DFT results

Crystal & Symmetry & Case & Theory & Remark & Result \\
\hline
Ti3Ru8Al5 & I4mm & - & DFT-r2SCAN & - & length of lattice vector a 4.261 Å; unit-cell edge length c 24.14 Å \\
tin platinum germanide SnPtGe & F-43m & (110)-oriented surface, 6.6 Å thick & optB88-vdW & - & γ_surf 0.76 J m⁻² \\
tantalum vanadium oxide TaVO5 & P4/n & (100)-oriented surface, 3.4 Å thick & DFT-PBEsol & doubtful: the cell's symmetry or starting geometry may have kept it from a lower structure & ionization potential 6.56 eV \\
calcium magnesium ruthenium oxide CaMgRu2O6 & P312 & - & DFT (LDA) & not the ground state; doubtful & formation energy -2.01 eV per atom \\
hafnium osmium phosphide HfOsP & P31m & - & MS2 & - & N(E) within ~0.4 eV of E_F 0.450 states/eV per atom \\
iron arsenide Fe3As & P6_3/mmc & (10-10)-oriented surface, 4.3 Å thick & HSE03 & - & net spin moment 2.10 Bohr magnetons per atom \\
Ta-Nb-Cr compound Ta3NbCr3 & P-6m2 & - & PET-OMat-S (machine-learned potential) & - & volume 15.6 Å³/atom \\
vanadium tin germanide VSnGe & P3_212 & - & DFT-r2SCAN & - & ν_H 0.231; polycrystalline longitudinal sound velocity 5.173 km s⁻¹; speed of sound (shear waves, polycrystal) 3.058 km s⁻¹; Debye temperature Θ_D from the average sound velocity 390.9 K \\